Simulation summary

Crystal & Space group & Method & Remark & net magnetic moment μ [Bohr magnetons per atom] \\
\hline
MgNb$_4$O$_8$ & No. 216 & r²SCAN & - & 0.00 \\
CoPt$_6$ & No. 164 & r²SCAN & the magnetic order is undecided & 0.00 \\
Ca2Pd3O5 & Cmmm & r²SCAN & - & 0.00 \\
GeO$_3$Tl$_2$ & No. 2 & HSEsol & - & 0.00 \\
Na2Zr7N10 & P21/m & r²SCAN & - & 0.00 \\
CuSbSc & No. 187 & r²SCAN & - & 0.00 \\
copper vanadium telluride (Cu$_3$VTe$_4$) & No. 215 & r2SCANh & - & 0.00 \\
Sc3WRe5 & R-3m & r²SCAN & - & 0.00 \\
Al$_4$Au$_7$S$_{10}$ & No. 72 & r²SCAN & - & 0.00 \\
FeLa$_2$LiO$_6$ & No. 121 & r2SCAN+U & the magnetic order is undecided & 0.30 \\
rhodium aluminide (RhAl) & No. 62 & r²SCAN & - & 0.00 \\
C$_3$NNb$_2$ScTi & No. 160 & r²SCAN & - & 0.00 \\